{"compound": "ZrNiCu4", "space_group": "F-43m, cubic", "method": "r2SCAN meta-GGA", "intraband plasma frequency [eV]": 2.68, "rms electron group velocity at E_F [×10⁵ m/s]": 3.71, "product of electrical resistivity ρ and carrier mean free path λ [×10⁻¹⁶ Ω m²]": 27.2}
{"compound": "CoSnF6", "space_group": "R-3, rhombohedral", "method": "r2SCAN+U", "bulk modulus [GPa]": 25}
{"compound": "Li2CoSiO4", "space_group": "Pmn21", "method": "r2SCAN+U", "heat of formation [eV per atom]": -2.45}
{"compound": "Nb4Mo3Ir", "space_group": "Pmmm, orthorhombic", "method": "r2SCAN meta-GGA", "4d-projected electron count per Nb site in the occupied bands": 4.1, "DOS-weighted average of E − E_F over occupied Nb 4d states [eV]": -2.56, "4d-projected electron count per Mo site in the occupied bands": 5.3, "DOS-weighted average of E − E_F over occupied Mo 4d states [eV]": -2.20, "5d-projected electron count per Ir site in the occupied bands": 7.8, "DOS-weighted average of E − E_F over occupied Ir 5d states [eV]": -3.76}
{"compound": "Sr2Zn17", "space_group": "R-3m, rhombohedral", "method": "r2SCAN meta-GGA", "intraband plasma frequency [eV]": 4.34, "rms electron group velocity at E_F [×10⁵ m/s]": 6.11, "product of electrical resistivity ρ and carrier mean free path λ [×10⁻¹⁶ Ω m²]": 17.3, "ħω_p,min [eV]": 4.31, "max. plasma freq. [eV]": 4.41, "electrical resistivity times electron mean free path (ρ·λ) for transport along the best axis [×10⁻¹⁶ Ω m²]": 16.5}
{"compound": "Sr2CoC4", "space_group": "P-1, triclinic", "method": "r2SCAN meta-GGA", "heat of formation [eV per atom]": -0.02}
{"compound": "TiNb3Ga2", "space_group": "Cmmm, orthorhombic", "method": "r2SCAN meta-GGA", "Ti–Nb nearest-neighbor distance [Å]": 2.75, "Nb–Ga nearest-neighbor distance [Å]": 2.76}
{"compound": "Rb3Pu(PO4)2", "space_group": "C2/m", "method": "r2SCAN shifted to the HSE06 gap", "direct absorption edge (α = 1 μm⁻¹) [eV]": 4.16, "calculated absorption onset relative to the band gap [eV]": 0.30, "direct absorption edge (α = 10 μm⁻¹) [eV]": 6.40, "direct optical absorption coefficient α at λ = 589 nm [per μm]": 0.00, "theoretical maximum power conversion efficiency of a 0.5 μm thick solar cell from direct absorption [%]": 0.0}
{"compound": "BaSe2S", "space_group": "P-421m, tetragonal", "method": "r2SCAN+rVV10", "Se–S nearest-neighbor distance [Å]": 2.24, "Ba–Se nearest-neighbor distance [Å]": 3.32}
{"compound": "ScCd7", "space_group": "Cmcm", "method": "r2SCAN meta-GGA", "average volume of scandium atoms by Bader partitioning [Å3]": 13.4, "average volume of cadmium atoms by Bader partitioning [Å3]": 22.6}
{"compound": "La2Pt2Ag3", "space_group": "C2/m", "method": "r2SCAN meta-GGA", "reflectance at a wavelength of 450 nm [%]": 41, "reflectance at a wavelength of 550 nm [%]": 43, "reflectance at a wavelength of 633 nm [%]": 48, "reflectance at a wavelength of 650 nm [%]": 48}
{"compound": "RbLi2VS4", "space_group": "Ama2", "method": "r2SCAN+rVV10", "V–S nearest-neighbor distance [Å]": 2.12, "Li–S nearest-neighbor distance [Å]": 2.39, "Rb–S nearest-neighbor distance [Å]": 3.45}
{"compound": "Ba5Ga5Sn", "space_group": "P-6m2, hexagonal", "method": "r2SCAN meta-GGA", "ε_2^inter(0.5 eV)": 8.4, "ε_2^inter(0.75 eV)": 16, "ε_2^inter(1 eV)": 18, "ε_2^inter(1.25 eV)": 28, "ε_2^inter(1.5 eV)": 22, "ε_2^inter(2 eV)": 20}
{"compound": "RhPdCuSb", "space_group": "F-43m, cubic", "method": "r2SCAN meta-GGA", "reflectance at a wavelength of 450 nm [%]": 35, "reflectance at a wavelength of 550 nm [%]": 43, "reflectance at a wavelength of 633 nm [%]": 51, "reflectance at a wavelength of 650 nm [%]": 50}
{"compound": "Sc2Ni6Ga", "space_group": "C2/m", "method": "r2SCAN meta-GGA", "calculated energy gap [eV]": 0.00}
{"compound": "TlPbTmCl6", "space_group": "P-31c, trigonal", "method": "HSE06 hybrid DFT", "remark": "4f levels left out", "calculated energy gap [eV]": 4.97}